DFT results

PBE0-D3(BJ)//ωB97X-D3(BJ) run on gas-phase dissociative attachment (e + Pt(PF3)4 → PF3 + Pt(PF3)3⁻) (remark: not checked against measurements) finished: thermodynamic energy threshold E_thr at 0 K = -0.39 eV
ωB97M-V//ωB97X-D3(BJ) run on gas-phase dissociative electron attachment e⁻ + pyrrolidine → C4H8N⁻ (SMILES [CH]1CCCN1) + H (remark: not checked against measurements) finished: thermodynamic energy threshold E_thr at 0 K = 4.15 eV
PBE0-D3(BJ)//ωB97X-D3(BJ) run on gas-phase dissociative ionization e⁻ + SiH3(NEt2) → SiH2(NEt2)⁺ + H + 2 e⁻ (remark: not checked against measurements) finished: thermodynamic energy threshold E_thr at 0 K = 9.77 eV
r2SCAN-D4//ωB97X-D3(BJ) run on the gas-phase dissociative ionization e⁻ + RhBr → Rh⁺ + Br + 2 e⁻ (remark: not checked against measurements; includes a large, rough spin-orbit shift; an atom's spin-orbit lowering may be too small) finished: thermodynamic energy threshold E_thr at 0 K = 10.86 eV